{"formula": "SrBiBS4", "sg": "C2/m", "case": "electrons", "xc": "HSE06 + SOC", "thermoelectric power at 900 K and a carrier density of 1e+18 cm⁻³ [μV K⁻¹]": -723, "thermoelectric power at 900 K and a carrier density of 1e+19 cm⁻³ [μV K⁻¹]": -525, "thermoelectric power at 900 K and a carrier density of 1e+20 cm⁻³ [μV K⁻¹]": -327, "thermoelectric power at 900 K and a carrier density of 1e+21 cm⁻³ [μV K⁻¹]": -136}
{"formula": "tetragonal In2BaTe4", "sg": "P4/nbm", "xc": "r2SCAN+rVV10", "mean Ba on-site force constant [N/m]": 48, "mean In on-site force constant [N/m]": 114, "mean Te on-site force constant [N/m]": 83}